{"formula": "MgNiAl2", "sg": "Cmcm", "xc": "PET-OMAD-S (machine-learned potential)", "mean atomic volume [Å³ per atom]": 15.5}